formula, space group, case, functional, remark, hole mass (harmonic mean over directions) [m_e]
Ge5N8Si, Pm, biaxially strained by -3% in the (001) plane, DFT-PBEsol, doubtful, 2.723